Simulation summary

Formula	Case	Functional	Result
gaseous LaCl⁻	doublet, anion of: lanthanum monochloride	ωB97X-D3(BJ)	La-Cl distance 2.641 Å
gaseous LaCl3(PH3)	-	PBE0-D3(BJ)	La-Cl distance (centre to ligand) 2.594 Å; La-P distance (centre to ligand) 3.083 Å; intrinsic atomic orbital charge on the central La 1.05 e; Bader charge on the central La 2.06 e
gaseous LaCl2(SH)⁻	doublet, anion of: dichloro(sulfanyl)lanthanum	ωB97X-D3(BJ)	La-Cl distance (center to ligand) 2.671 Å; La-S distance 2.755 Å; Cl-La-Cl angle 119 degrees; smallest Cl-La-S angle 110 degrees; largest Cl-La-S angle 116 degrees
gaseous LaCl2Br	name: bromodichlorolanthanum	ωB97X-D3(BJ)	La-Cl distance (center to ligand) 2.591 Å; La-Br distance 2.736 Å; smallest Br-La-Cl angle 119 degrees; largest Br-La-Cl angle 120 degrees; Cl-La-Cl angle 119 degrees